Simulation summary

* PtPd6Au [P4/mmm], Ir substituting for Pt, 1 in 4: DFT-r2SCAN density of states within about 0.4 eV of the Fermi energy 1.452 states/eV per atom
* CdHg4Te5 [Imm2], (100) surface, 9.2 Å film: DFT-HSE06 (remark: doubtful: the cells may differ in a second way, such as a distortion that only some of them made, so their differences needn't come from the stated change) calculated electronic band gap 1.4 eV [experimental value: bulk Hg0.8Cd0.2Te (alloy, F-43m): band gap = 0.16 eV (298 K, optical absorption)]
* Hf6AgSb2 [P-62m], (10-10) surface, 13.3 Å film: DFT-r2SCAN ⟨dNN⟩ 2.855 Å, height difference between the highest and lowest nuclei in the film 11.55 Å, smallest interatomic separation 2.703 Å
* Ruddlesden–Popper Ca3Mn2O7 [Cmc21]: r2SCAN+rVV10 (remark: not the ground state) largest on-site spin moment 2.583 μ_B